Calculated properties

1. VGaY₂O₆ in P2₁/c: hybrid DFT (HSE06) calculated Eg 2.93 eV
2. Co₇Na₃O₁₄ in Cm, (17-2) surface plane: r²SCAN+U+rVV10 surface energy γ 1.25 J m-2
3. ilmenite-type VCuO₃ in R-3: r²SCAN+U calculated minimum direct band gap 0.76 eV
4. Mn2Fe3Si3 in Cmcm: DFT (r2SCAN) atomic volume 11.9 Å³ per atom
5. HfBaTeSe₂ in Pnma: r²SCAN+rVV10 atomic volume 28.9 Å³ per atom
6. Mo₉CoNa₅Cs₁₅O₄₀ in P1: r²SCAN+U bulk modulus B0 26 GPa
7. Mg3GeTe in R-3m: an optimally tuned hybrid (PBE-based) tuned fraction of short-range exact exchange 24.4 %, Wannier spread Ω of the orbital used for tuning 4.20 Å²
8. CuSr₂Si in R3m: r²SCAN+rVV10 magnetic moment 0.00 Bohr magnetons per atom
9. MoHfN in P4/nmm: DFT (r2SCAN) shear modulus 157 GPa, Young's modulus (Y) 395 GPa
10. Rh₂Na₄As₄F in P4/mnc, face: (0 0 1): r²SCAN+rVV10 (remark: with most of the surface rearranged) contribution of {001} to the surface area of the equilibrium crystal shape (ECS) 0.0 %
11. Zr₃Y₂CsN₆ in P-3m1: r²SCAN+rVV10 crystallographic density Dx 6.37 g/cc, energy above the convex hull of competing phases 20 meV/atom, cohesive energy of the solid 6.47 eV per atom, Fermi-level density of states 0.11 per eV per atom
12. Au₂Zr₂Sc in I4/mmm: DFT (r2SCAN) atomic volume 20.4 Å³ per atom
13. BeLiB₅As in Cmce, Ge-for-As substitution: r²SCAN+rVV10, against HSE06's band edges EA − EV 0.89 eV, min(ET − EV, EC − ET) for the deepest defect level 0.89 eV, E_peak of the acceptor emission 1.80 eV, defect capture barrier Eb (classical) 1.75 eV
14. Zr₂ScN₃ in P6₃mc, (10-12) surface plane: DFT (r2SCAN) surface energy γ 2.14 J m-2
15. AlCaSr₂O₄F in P4/mbm: HSEsol formation energy per atom -3.28 eV per atom
16. AlCuBPN₄ in I-4, (103) surface plane: r²SCAN+rVV10 surface energy γ 2.14 J m-2
17. Ba2TiSnO6 in Fm-3m: hybrid DFT (HSE06) magnetic moment 0.00 Bohr magnetons per atom
18. Au₂Nb in I4/mmm, (001) surface plane: DFT (r2SCAN) surface energy γ 1.16 J m-2
19. Mo₄ErNa₅O₁₆ in I4₁/a: DFT (r2SCAN) shear modulus 25 GPa, Young's modulus (Y) 65 GPa
20. AgPd3Hf4Ti8S24 in P-31m: DFT (r2SCAN) formation energy per atom -1.42 eV per atom
21. Ca₄Ba₃H₁₂Cl₂ in P-6, (11-20) surface plane: DFT (r2SCAN) surface energy γ 0.43 J m-2
22. Cs2LiMgAsTe in P21/m, (001) surface: HSE06, as a correction to r²SCAN+rVV10 ionization energy (HSE06) 1.98 eV, electron affinity (EA) from the HSE06 hybrid functional -0.18 eV
23. BiO₂H₂F in Pmmn: r²SCAN+D4 (remark: with spin-orbit coupling) energy above the convex hull of competing phases 59 meV/atom
24. Al₃FeAc₄O₁₂ in Im-3m: DFT (r2SCAN) bulk modulus B0 198 GPa
25. Co₂UB₂ in I4/mmm, (105) surface plane, ISPIN = 1: DFT-PBEsol surface energy γ 2.64 J m-2
26. Au₃CuU₂ in Fmmm, neutral missing Cu atom, at the Cu-rich extreme: DFT (r2SCAN) E_form 1.00 eV
27. TlFe(BO3)2 in R-3: r²SCAN+U atomic volume 10.2 Å³ per atom
28. Zr₂CsN₃ in P-3m1: DFT (r2SCAN) percentage of total facet area from the dominant form in the equilibrium morphology 58 %, elongation of the Wulff shape 1, sphericity of the Wulff shape 0.62, formation energy E_f of 5 nm NPs -1.355 eV per atom
29. Bi₂Ir in P31m, (0001) surface plane, sites: 1: the study of adsorption in the RPA (on RPBE's orbitals and r²SCAN's structures) hydrogen adsorption energy in the random phase approximation -0.06 eV, adsorption energy of CO in the random phase approximation 0.02 eV, RPA relative adsorption energy Ead(H) − Ead(CO) -0.08 eV
30. Mo₂ScN₄ in Pnnm, (210) surface plane: DFT (r2SCAN) surface energy γ 1.76 J m-2
31. ScLu₄Gd₃H₈O₈ in P-4m2: DFT (r2SCAN) bulk modulus B0 139 GPa
32. SnCaRb₂O₄ in Pnnm, (100) surface plane: r²SCAN+rVV10 χ (semilocal DFT) -1.62 eV, ionisation potential from a semi-local functional 1.34 eV